According to r²SCAN+rVV10, the reaction OMe* + RuO4 → RuO4(OMe)* (bound by one of its O in the place of that OMe) on α-cristobalite SiO2(101) with 4.9 OCH3 per nm² (1.63 nm² cell) has a d_TS(Ru–O) of the bond formed in the reaction of 2.01 Å, a d_TS(O–Si) of the bond formed in the reaction of 1.70 Å, a d_TS(O–Si) of the bond cleaved in the reaction of 2.08 Å and a lower bound on the magnitude of the imaginary vibrational frequency at the transition state of 64 cm-1.